With HISS, we obtain for interstitial hydrogen in amorphous InGaZnO₄ quenched at 270 K/ps (mean over samples, E_F = E_CBM, vs. ½H₂) (remark: a learned potential made the glass; the activation energy is too high, to judge by measurements) a lowest formation energy plus long-range migration barrier (charge +1) of 0.61 eV.
Calculations on Ge on Al's site next to N on O's site in α-Al2O3 [R-3c] (charge 0, C1 symmetry, atom: the defect's N, with 1 Ge and 3 Al as neighbours) with r2SCAN meta-GGA yield a single-atom (Einstein) wavenumber (stiffest axis, with all other atoms held) of 881 cm-1, a single-atom (Einstein) wavenumber (middle axis, with all other atoms held) of 744 cm-1 and a single-atom (Einstein) wavenumber (softest axis, with all other atoms held) of 551 cm-1.
With r2SCAN+rVV10, we obtain for a free-standing (110) film of 8 cation layers cut from tetragonal (P42/nmc) HfO2 (indexed on a 3.6 × 3.6 × 5.2 Å cell, with 2 H2O taken up on each face per 26 Å² cell) (remark: not checked against measurements; it may have no barrier to the lower form; only metastable) a mean bond length in cation layer 1 (counted from the surface, mean of both faces) of 2.184 Å, a mean bond length in cation layer 2 (counted from the surface, mean of both faces) of 2.121 Å, a mean bond length in cation layer 3 (counted from the surface, mean of both faces) of 2.150 Å and a mean bond length in cation layer 4 (counted from the surface, mean of both faces) of 2.142 Å.
Calculations on the reaction Si(OH)(OtBu)3 → C12H27O4Si* + H* (by O-H scission, opening one of the surface's Si-O bonds; Si(OH)(OtBu)3 = tris(tert-butoxy)(hydroxy)silane) on amorphous SiO₂ surface with an OH density of 4.1 nm⁻² (1.45 nm² supercell, gas pressure 10 Pa) with transition-state theory on ωB97M-V//r2SCAN+rVV10 (remark: r2SCAN+rVV10 missed its lab check on sticking probabilities; one patch of a glass that a learned potential made; the slab has a lower form) yield a Arrhenius activation energy of the reaction from the adsorbed state (250 °C) of 1.22 eV, a log10 of the rate constant of the reaction from the adsorbed state in s⁻¹ (250 °C) of 0.8, a log10 of the reverse rate constant in s⁻¹ (250 °C) of 0.6 and a log10 of the forward rate per site in s⁻¹, ignoring the reverse reaction (250 °C) of -0.6.
Calculations on an unsupported nanowire of diameter 0.47 nm with its axis along [110], made of tetragonal MoSi₂ [I4/mmm, #139] (modeled as a periodic Mo₂Si₄ cell of 6 atoms) with r2SCAN meta-GGA (remark: not checked against measurements; partly reconstructed from the ideal cut; magnetic here, unlike the bulk, perhaps spuriously) yield an excess energy over the bulk crystal (0 K) of 1.527 eV/atom and an excess energy per nominal surface area (0 K) of 2.17 J/m².
Calculations on the etch step (*Si)3SiF + HF(g) + H2O(g) → (*Si)2SiF2 + *SiH + H2O(g) (HF breaking the Si-Si back bond, with H2O as the proton's relay) on Si(111) covered by 1 ML H (one per top Si atom) (in-plane supercell area: 1.15 nm2) with r2SCAN+rVV10 yield a zero-point correction to the co-adsorption energy of both molecules before reaction of 0.17 eV.
With a collision-limit estimate on PBE0-D3(BJ), we obtain for the gas-phase reaction [Pb(OEt)2]2 → 2 Pb(OEt)2 (remark: not checked against measurements) a log10 of an upper bound on the high-pressure rate constant in s⁻¹ (200 °C) of 1.1, a log10 of an upper bound on the high-pressure rate constant in s⁻¹ (300 °C) of 4.3 and a log10 of an upper bound on the high-pressure rate constant in s⁻¹ (400 °C) of 6.6.
With r2SCAN+rVV10//rev-vdW-DF2, we obtain for Mo(C₆H₆)₂(g) + 6 HCHO(g) → Mo(s) + 6 C₂H₂(g) + 6 CO(g) + 6 H₂(g) (remark: this method missed its lab check, putting depositions too far uphill) an electronic reaction energy of 16.20 eV, a reaction free energy with each gas at 1 bar (200 °C) of 6.80 eV, a reaction free energy with each gas at 1 bar (300 °C) of 5.16 eV and a reaction free energy with each gas at 1 bar (400 °C) of 3.50 eV.
With r2SCAN meta-GGA, we obtain for a Zn atom (bonded to 4 O; to 5 O without the defect; 2.42 Å from the defect) at an O vacancy holding one H (charge -1; as H on metal; the missing O was bonded to 1 In and 3 Zn; nearest metals Zn at 2.0 Å, Zn at 2.1 Å, Zn at 2.4 Å, In at 2.5 Å and Zn at 3.1 Å) in In-Zn-O in the amorphous phase (In:Zn at. ratio 1:3) (remark: not checked against measurements; a learned potential made the glass; it may ionize in a larger cell; metals trap two of the electrons, and in HSE06 such forms are almost never as stable as charge +1; includes a lasting rearrangement of the glass; without the cell's charged background, about 0.2 eV higher per unit of positive charge; with the core hole its sign may differ) an initial-state Zn 1s binding-energy shift (relative to its element's mean in the defect-free film) of 0.63 eV and an initial-state Zn 1s binding-energy shift (relative to the same atom without the defect) of 0.42 eV.
Calculations on the step with initial state cyclo[C(CH₂CH₃)(O)CHCHCHCH]* and final state CH₃CH₂C(O)CHCHCHCH* on Ru (0001) with rev-vdW-DF2 yield a C-C distance in the transition state (breaking bond) of 1.95 Å, a magnitude of the transition state's imaginary frequency (rigid slab) of 325 cm-1, a net Bader charge on the adsorbate in the transition state of -0.88 e and a zero-point correction to the forward barrier of -0.06 eV.